Pd5AuIn6 in P2/m, (001) facet, 20.9 Å film; HSE06; computed band-gap energy 0.00 eV
Hf4IrAu in P4/mmm, (110) facet, 9.1 Å film; HSE06; DOS within ~0.2 eV of EF 0.563 states/eV per atom